- In3Ga3S2Se4 (space group Cm, No. 8), -1.5% (001) biaxial strain: PBE+D3(BJ) longest distance from Se to its first shell of neighbours 2.625 Å, strain normal to the (001) plane 0.661 %
- HfZrSe4 (space group C2/m, No. 12), -1% strain applied along the [100] axis: PBE+D3(BJ) longest distance from Se to its first shell of neighbours 2.685 Å, mean transverse strain 0.196 %
- W2Se3Te (space group Imm2), -1% biaxial strain in the (010) plane: PBE+D3(BJ) longest distance from Se to its first shell of neighbours 2.542 Å, strain normal to the (010) plane 0.447 %
- Pb6Sn2Se3Te5 (space group Amm2, No. 38), +0.5% (001) biaxial strain: DFT-PBEsol longest distance from Se to its first shell of neighbours 3.159 Å, strain normal to the (001) plane -0.055 %
- NaCuHfSe3 (space group Pnma, No. 62), +1.2% strain applied along the [001] axis: DFT-PBEsol longest distance from Se to its first shell of neighbours 2.977 Å, mean transverse strain -0.330 %
- GeSb2SeTe3 (space group Imm2, No. 44): DFT-r2SCAN longest distance from Se to its first shell of neighbours 2.430 Å
- MgZnSeTe (space group Pmm2, No. 25), +1.5% (001) biaxial strain: DFT-PBEsol longest distance from Se to its first shell of neighbours 2.585 Å, strain normal to the (001) plane -1.919 %
- HFeSe2 (space group Pnnm, No. 58), +1.6% (001) biaxial strain: DFT-PBEsol longest distance from Se to its first shell of neighbours 1.714 Å, strain normal to the (001) plane -1.060 %
- Pb4S3Se (space group Cmmm), +3% biaxial strain in the (001) plane: DFT-PBE longest distance from Se to its first shell of neighbours 3.145 Å, strain normal to the (001) plane -2.117 %
- SnGe3Se2Te2 (space group Pm, No. 6), -1% (001) biaxial strain: rev-vdW-DF2 longest distance from Se to its first shell of neighbours 3.135 Å, strain normal to the (001) plane -0.035 %
- Pd2Se3S (space group P2_1, No. 4), +1.5% (001) biaxial strain: rev-vdW-DF2 longest distance from Se to its first shell of neighbours 2.536 Å, strain normal to the (001) plane -4.004 %
- TlGaSeTe (space group Fmmm), -1.6% uniaxial strain along [100]: DFT-PBEsol longest distance from Se to its first shell of neighbours 2.453 Å, mean transverse strain 0.457 %
- Cd4SSe2Te (space group Pm), -1% biaxial strain in the (001) plane: DFT-r2SCAN longest distance from Se to its first shell of neighbours 2.693 Å, strain normal to the (001) plane 1.105 %
- WMo3SeTe7 (space group Pm), -0.5% uniaxial strain along [100]: PBE+D3(BJ) longest distance from Se to its first shell of neighbours 2.664 Å, mean transverse strain 0.190 %
- K2FeCoSe4 (space group C2, No. 5), -2.4% (001) biaxial strain: DFT-PBE longest distance from Se to its first shell of neighbours 2.330 Å, strain normal to the (001) plane 0.900 %
- SnGe5Se6 (space group Pm), +0.5% biaxial strain in the (001) plane: DFT-PBEsol longest distance from Se to its first shell of neighbours 3.079 Å, strain normal to the (001) plane -0.052 %